Computed values

compound	symmetry	functional	result
TcSO6F	No. 14	r²SCAN+rVV10	exfoliation energy 13.7 meV/Å²; exfoliation energy 27 meV/atom; IE (monolayer) 9.04 eV; depth of the monolayer conduction band minimum below the vacuum level 5.55 eV
ZrOTe	No. 129	r²SCAN+rVV10	exfoliation energy 22.6 meV/Å²; exfoliation energy 50 meV/atom; IE (monolayer) 5.50 eV
Sn2SeS3	No. 2	r²SCAN+rVV10	exfoliation energy 15.2 meV/Å²; exfoliation energy 60 meV/atom; exfoliation energy relative to a lower-energy bulk stacking 16.2 meV/Å²
LiSbAt4	No. 12	r²SCAN+rVV10	exfoliation energy 13.7 meV/Å²; exfoliation energy 75 meV/atom; exfoliation energy relative to a lower-energy bulk stacking 15.3 meV/Å²
bismuthyl nitrate	No. 39	r²SCAN+rVV10	exfoliation energy 19.7 meV/Å²; exfoliation energy 27 meV/atom; IE (monolayer) 8.55 eV
BiSb3Te6	No. 166	r²SCAN+rVV10	exfoliation energy 20.0 meV/Å²; exfoliation energy 64 meV/atom; IE (monolayer) 5.23 eV
BiAlSe	P21/m	r²SCAN+rVV10	exfoliation energy 15.1 meV/Å²; exfoliation energy 75 meV/atom; exfoliation energy relative to a lower-energy bulk stacking 17.0 meV/Å²
AgCaTeBr	No. 166	r²SCAN+rVV10	exfoliation energy 12.5 meV/Å²; exfoliation energy 27 meV/atom; IE (monolayer) 5.32 eV; depth of the monolayer conduction band minimum below the vacuum level 2.97 eV
Mn2AsTe2	R-3m	r²SCAN+rVV10	exfoliation energy 24.3 meV/Å²; exfoliation energy 61 meV/atom; density of states D(EF) of the free-standing layer 0.38 per eV per atom; monolayer WF 5.20 eV; monolayer total magnetic moment 7.21 μB per formula unit
C5H6AgNO3	No. 14	r²SCAN+rVV10	exfoliation energy 22.5 meV/Å²; exfoliation energy 32 meV/atom; IE (monolayer) 4.58 eV; depth of the monolayer conduction band minimum below the vacuum level 1.19 eV
Mo2Ta2O11	No. 166	r²SCAN+rVV10	exfoliation energy 31.6 meV/Å²; exfoliation energy 58 meV/atom; IE (monolayer) 8.98 eV; depth of the monolayer conduction band minimum below the vacuum level 5.75 eV
magnesium metagermanate	No. 11	r²SCAN+rVV10	exfoliation energy 29.8 meV/Å²; exfoliation energy 49 meV/atom; IE (monolayer) 8.36 eV; depth of the monolayer conduction band minimum below the vacuum level 3.74 eV
YAuTe2	R3m	r²SCAN+rVV10	exfoliation energy 17.8 meV/Å²; exfoliation energy 79 meV/atom; ΔV_vac across the monolayer 0.12 eV; overall nucleus-to-nucleus thickness of the 2D sheet 3.89 Å
TiMn2S6	No. 12	r²SCAN+rVV10	exfoliation energy 18.9 meV/Å²; exfoliation energy 61 meV/atom; exfoliation energy relative to a lower-energy bulk stacking 20.3 meV/Å²; IE (monolayer) 5.96 eV
Ni5SiSe2	No. 139	r²SCAN+rVV10	exfoliation energy 30.0 meV/Å²; exfoliation energy 47 meV/atom; density of states D(EF) of the free-standing layer 0.44 per eV per atom; monolayer WF 4.76 eV; overall nucleus-to-nucleus thickness of the 2D sheet 6.33 Å
Ba4O3	No. 166	r²SCAN+rVV10	exfoliation energy 68.2 meV/Å²; exfoliation energy 130 meV/atom; density of states D(EF) of the free-standing layer 0.39 per eV per atom; monolayer WF 3.54 eV; overall nucleus-to-nucleus thickness of the 2D sheet 9.24 Å
sodium hexachloroplumbate	No. 148	r²SCAN+rVV10	exfoliation energy 9.9 meV/Å²; exfoliation energy 45 meV/atom; IE (monolayer) 8.59 eV
NaC6O2Br4	No. 14	r²SCAN+rVV10	exfoliation energy 15.3 meV/Å²; exfoliation energy 35 meV/atom; IE (monolayer) 5.20 eV; depth of the monolayer conduction band minimum below the vacuum level 4.59 eV